O vacancy near the Si(001)/SiO₂ boundary (model no. 3), Si side of interface 1, 0.3 Å in, site bound to 2 Si; r2SCAN (remark: one site in one model; shallow levels aren't counted); stable charge across the gap of Si 0.00 e